Calculated properties

SnSbBS4 [P21] by r²SCAN and r²SCAN+rVV10 → n (E ∥ c) 2.453, RI for light linearly polarised in the direction θ = 73° (from z), φ = 0° (from x) 2.539, refractive index for light polarized along the b axis 3.016
HgZn2Se3 [Cc] by r²SCAN and r²SCAN+rVV10 → RI for light linearly polarised in the direction θ = 36° (from z), φ = 180° (from x) 2.772, refractive index for light polarized along the b axis 2.792, RI for light linearly polarised in the direction θ = 54° (from z), φ = 0° (from x) 2.815
ordered Ba0.5Sr1.5CaMoO6 [R3m] by r²SCAN → ordinary index of refraction no (E ⊥ c) 2.082, n (E ∥ c) 2.070
CdInPS [R3m] by r²SCAN and r²SCAN+rVV10 → ordinary index of refraction no (E ⊥ c) 2.745, n (E ∥ c) 2.667
Bi3InS6 [R3m] by r²SCAN and r²SCAN+rVV10 → ordinary index of refraction no (E ⊥ c) 3.456, n (E ∥ c) 2.735
AgCN [R3m] by r²SCAN and r²SCAN+rVV10 → ordinary index of refraction no (E ⊥ c) 1.767, n (E ∥ c) 2.138 [measured: refractive index 1.685 (at 589 nm, in the basal plane, 298 K), refractive index 1.94 (trigonal, at 589 nm, along c)]
SrMgH4 [Cmc21] by r²SCAN → refractive index na (E ∥ a) 1.957, refractive index for light polarized along the b axis 1.954, n (E ∥ c) 1.937
WO2F2 [Pmc21] by r²SCAN → refractive index na (E ∥ a) 1.383, refractive index for light polarized along the b axis 1.719, n (E ∥ c) 1.744
MgIn2Te4 [P-42m] by r²SCAN → ordinary index of refraction no (E ⊥ c) 2.787, n (E ∥ c) 2.740
Ti3Ni4Bi2Sb2 [I-42m] by r²SCAN → ordinary index of refraction no (E ⊥ c) 4.625, n (E ∥ c) 4.649
BaLaON [Pca21] by r²SCAN → refractive index na (E ∥ a) 2.249, refractive index for light polarized along the b axis 2.185, n (E ∥ c) 2.235
SrHgGeSe4 [Ama2] by r²SCAN → refractive index na (E ∥ a) 2.382, refractive index for light polarized along the b axis 2.551, n (E ∥ c) 2.851